First-principles data

gaseous GaMe3(py), name: trimethyl(pyridine)gallium
functional: binary-encounter-Bethe (BEB) theory on G0W0 levels//ωB97X-D3(BJ)
remark: this method missed its lab check
peak total electron-impact ionization cross section: 26.8 Å²

gaseous Sn(nBu)Cl3, name: butyltrichlorotin
functional: binary-encounter-Bethe (BEB) theory on G0W0 levels//ωB97X-D3(BJ)
remark: this method missed its lab check
peak total electron-impact ionization cross section: 25.1 Å²

gaseous Ta(allyl)Cl4, name: (allyl)tetrachlorotantalum
functional: binary-encounter-Bethe (BEB) theory on G0W0 levels//ωB97X-D3(BJ)
remark: not checked against measurements
peak total electron-impact ionization cross section: 26.3 Å²
electron energy at the peak of the ionization cross section: 69 eV

gaseous AlCl(OtBu), name: (tert-butoxo)chloroaluminium
functional: binary-encounter-Bethe (BEB) theory on Hartree-Fock orbitals with an ωB97M-V threshold
remark: this method missed its lab check
peak total electron-impact ionization cross section: 17.5 Å²

gaseous Mg(NMe2), name: (dimethylamido)magnesium
functional: binary-encounter-Bethe (BEB) theory on Hartree-Fock orbitals with an ωB97M-V threshold
remark: this method missed its lab check
peak total electron-impact ionization cross section: 11.6 Å²

gaseous SiMe2(OH)2, name: dihydroxydimethylsilane
functional: binary-encounter-Bethe (BEB) theory on G0W0 levels//ωB97X-D3(BJ)
remark: this method missed its lab check
peak total electron-impact ionization cross section: 13.2 Å²

gaseous Mo(C4H6)(CO)3, name: (butadiene)tricarbonylmolybdenum
functional: binary-encounter-Bethe (BEB) theory on G0W0 levels//ωB97X-D3(BJ)
remark: not checked against measurements
peak total electron-impact ionization cross section: 26.0 Å²
electron energy at the peak of the ionization cross section: 78 eV

gaseous TiHCl3, name: trichlorohydridotitanium
functional: binary-encounter-Bethe (BEB) theory on G0W0 levels//ωB97X-D3(BJ)
remark: not checked against measurements
peak total electron-impact ionization cross section: 13.7 Å²
electron energy at the peak of the ionization cross section: 71 eV

gaseous ZnMeI, name: iodo(methyl)zinc
functional: binary-encounter-Bethe (BEB) theory on G0W0 levels//ωB97X-D3(BJ)
remark: this method missed its lab check
peak total electron-impact ionization cross section: 11.7 Å²

gaseous Si(nPr)Cl, name: chloro(propyl)silicon
functional: binary-encounter-Bethe (BEB) theory on G0W0 levels//ωB97X-D3(BJ)
remark: this method missed its lab check
peak total electron-impact ionization cross section: 16.0 Å²

gaseous Hf(OMe)4(OH2), name: aquatetramethoxohafnium
functional: binary-encounter-Bethe (BEB) theory on G0W0 levels//ωB97X-D3(BJ)
remark: not checked against measurements
peak total electron-impact ionization cross section: 27.0 Å²
electron energy at the peak of the ionization cross section: 82 eV

gaseous SnCl2Br, name: bromodichlorotin
functional: binary-encounter-Bethe (BEB) theory on G0W0 levels//ωB97X-D3(BJ)
remark: this method missed its lab check
peak total electron-impact ionization cross section: 14.9 Å²

gaseous Ge(MeCp)2, name: bis(methylcyclopentadienyl)germanium
functional: binary-encounter-Bethe (BEB) theory on G0W0 levels//ωB97X-D3(BJ)
remark: this method missed its lab check
peak total electron-impact ionization cross section: 35.1 Å²

gaseous GeEtCl, name: chloro(ethyl)germanium
functional: binary-encounter-Bethe (BEB) theory on Hartree-Fock orbitals with an ωB97M-V threshold
remark: this method missed its lab check
peak total electron-impact ionization cross section: 12.3 Å²

gaseous Nb(O)Me2, name: dimethyloxoniobium
functional: binary-encounter-Bethe (BEB) theory on G0W0 levels//ωB97X-D3(BJ)
remark: not checked against measurements
peak total electron-impact ionization cross section: 13.7 Å²
electron energy at the peak of the ionization cross section: 73 eV

gaseous SiH3(OSiMe3), name: (trimethylsiloxy)silane
functional: binary-encounter-Bethe (BEB) theory on G0W0 levels//ωB97X-D3(BJ)
remark: this method missed its lab check
peak total electron-impact ionization cross section: 18.5 Å²